| compound | space group | system | method | remark | result |
|---|---|---|---|---|---|
| β-indium monoselenide | P63/mmc, #194 | atomically thin sheet, 1-layer-thick film | revPBE+D3 | - | ionisation energy 5.92 eV |
| germanium diselenide | I-42d, #122 | neutral Se-site vacancy, 24-atom simulation cell, Ge-rich chemical potentials | LDA | doubtful: it relaxed to a cell whose proportions differ from the given one's by over 8% | ΔE_f 1.02 eV |
| nonacobalt octasulfide | I4/mmm, #139 | P dopant on a S site (5-fold site), 1 out of 16 | PBEsol | - | a-axis lattice constant 6.808 Å; c lattice constant 9.666 Å; average distance from the dopant site to its 5 nearest neighbors 2.212 Å; ΔV/V (per-atom volumes) -0.107 % |
| BiSbSeTe2 | P2/m, #10 | atomically thin sheet, N = 2 layers | r2SCAN+D3(BJ) | - | avg. NN distance r_NN 2.998 Å; z_max − z_min of the atomic positions 17.42 Å; mean interlayer distance 10.25 Å |